First-principles data

When Ca$_{2}$P (calcium phosphide) in R$\bar{3}$m, No. 166 (under biaxial strain of -1% in the (0001) plane) is calculated with r²SCAN+D3(BJ), the lattice constant a is 4.155 angstrom, the unit-cell parameter c is 20.31 angstrom, the crystal density is 1.823 g/cm³, the ⟨d$_{NN}$⟩ is 2.810 angstrom, the minimum first-shell coordination distance d$_{min}$ of P is 2.810 angstrom and the maximum first-shell bond length around phosphorus is 2.810 angstrom.